Calculated properties

Formula	Case	Functional	Remark	¹⁷O QCC (C_Q) [MHz]	EFG asymmetry parameter η
amorphous InGaZnO4 (cooled at 3 K/ps)	O atom (bonded to 2 In, 1 Ga and 1 Zn; 3.69 Å from the defect) at an O vacancy (charge +2; the missing O was bonded to 3 In; nearest metals In at 1.9 Å, In at 2.3 Å, In at 2.3 Å, Ga at 3.0 Å and Ga at 3.5 Å)	r2SCAN	such values missed their lab check; a learned potential made the glass	2.24	0.81